Calculated properties

BaCuS2 (P4/nmm); DFT-r2SCAN; C11 91.2 GPa; C12 70.2 GPa; C13 28.6 GPa; C33 101 GPa; C44 19.6 GPa; C66 39.7 GPa
orthorhombic MgPd2Ga5 (Immm, #71); DFT-r2SCAN (remark: elastically unstable); C44 28.3 GPa; C55 -1.0 GPa; C66 26.5 GPa
YMn2AlO2(BO3)2 (Pc); r2SCAN+U; C11 179 GPa; C12 90.8 GPa; C13 91.5 GPa; C22 248 GPa; C23 119 GPa; C33 265 GPa
tetragonal Ti6C2N (P42/mnm, #136); DFT-r2SCAN; C11 333 GPa; C12 153 GPa; C13 107 GPa; C33 415 GPa; C44 119 GPa; C66 151 GPa
orthorhombic ordered Ba0.5Ca0.5PdAl2 (Amm2, #38); DFT-r2SCAN; C44 23.3 GPa; C55 24.8 GPa; C66 56.3 GPa
monoclinic C7H8S (P21/c, #14); r2SCAN+rVV10; C46 -0.3 GPa
triclinic Hf2ON2 (P1, #1); DFT-r2SCAN; C24 -0.6 GPa; C25 1.5 GPa; C26 -7.3 GPa; C34 -1.0 GPa; C35 -0.4 GPa; C36 4.5 GPa
21H-carborundum (P3m1, #156); DFT-r2SCAN; C11 523 GPa; C12 110 GPa; C13 51.9 GPa; C33 575 GPa; C44 175 GPa; C14 7.9 GPa
orthorhombic YAlSn (Cmcm, #63); DFT-r2SCAN; C44 30.7 GPa; C55 29.0 GPa; C66 57.3 GPa
rhombohedral Cd2ZnPuO6 (R3, #146); DFT-r2SCAN; C11 221 GPa; C12 150 GPa; C13 95.4 GPa; C33 160 GPa; C44 36.4 GPa; C14 -1.8 GPa
orthorhombic divanadium phosphide (Pnma, #62); DFT-r2SCAN; C11 346 GPa; C12 174 GPa; C13 143 GPa; C22 315 GPa; C23 141 GPa; C33 396 GPa
monoclinic CaYSc2S4 (P2/m, #10); DFT-r2SCAN; C44 77.3 GPa; C55 77.1 GPa; C66 57.4 GPa; C15 -26.2 GPa; C25 27.2 GPa; C35 -1.6 GPa
rhombohedral AuSbTe2 (R-3m, #166); r2SCAN+rVV10; C11 102 GPa; C12 51.3 GPa; C13 61.2 GPa; C33 92.5 GPa; C44 32.7 GPa; C14 11.2 GPa
rhombohedral ordered Sr0.5Ca0.5In2O4 (R3m, #160); DFT-r2SCAN; C11 188 GPa; C12 107 GPa; C13 93.6 GPa; C33 187 GPa; C44 28.4 GPa; C14 11.9 GPa
triclinic C12H16NiO2S8 (P-1, #2); r2SCAN+rVV10; C24 -6.5 GPa; C25 4.4 GPa; C26 -4.5 GPa; C34 -2.5 GPa; C35 -1.3 GPa; C36 -1.5 GPa
monoclinic V2Se3 (C2/m, #12); r2SCAN+rVV10; C44 54.0 GPa; C55 5.0 GPa; C66 13.2 GPa; C15 1.3 GPa; C25 1.6 GPa; C35 -1.5 GPa
orthorhombic titania (Pbcn, #60); DFT-r2SCAN; C44 112 GPa; C55 134 GPa; C66 126 GPa
orthorhombic MgGeN2 (Pna21); DFT-r2SCAN; C44 99.3 GPa; C55 77.6 GPa; C66 106 GPa
monoclinic CuAu8Zn2 (C2/m, #12); DFT-r2SCAN; C11 162 GPa; C12 137 GPa; C13 115 GPa; C22 175 GPa; C23 135 GPa; C33 193 GPa
tetragonal NdOs2Si2 (I4/mmm, #139); DFT-r2SCAN; C11 293 GPa; C12 98.7 GPa; C13 104 GPa; C33 223 GPa; C44 95.8 GPa; C66 119 GPa
orthorhombic TaCo3Zn2 (Cmmm, #65); DFT-r2SCAN; C11 335 GPa; C12 58.7 GPa; C13 114 GPa; C22 323 GPa; C23 119 GPa; C33 266 GPa
orthorhombic Tm2Ni2In (Cmmm, #65); DFT-r2SCAN; C11 122 GPa; C12 74.9 GPa; C13 78.1 GPa; C22 152 GPa; C23 54.5 GPa; C33 122 GPa
tetragonal Ag6SiO4(SeO4) (I41/amd, #141); DFT-r2SCAN; C11 103 GPa; C12 68.4 GPa; C13 71.8 GPa; C33 119 GPa; C44 30.7 GPa; C66 26.5 GPa
monoclinic Cu5Zn (C2/m, #12); DFT-r2SCAN; C11 227 GPa; C12 137 GPa; C13 97.0 GPa; C22 189 GPa; C23 136 GPa; C33 226 GPa